crystal; symmetry; functional; result
tetragonal Cs2SrCl4; No. 139; PET-OMat-S (machine-learned potential); "G_VRH 7.65 GPa; E_VRH 19.83 GPa; elastic stiffness constant C11 36.76 GPa; elastic stiffness constant C12 4.70 GPa; elastic stiffness constant C13 7.59 GPa; elastic stiffness constant C33 32.05 GPa"
Ag2Ga2SeTe3; C2; PET-OMAD-S (machine-learned potential); "G_VRH 16.39 GPa; E_VRH 44.11 GPa; highest Γ-point phonon frequency of the simulation cell 217.1 cm^-1; νH 0.345; longitudinal sound velocity vl (polycrystalline) 3.413 km s⁻¹; vt (polycrystal) 1.659 km s⁻¹"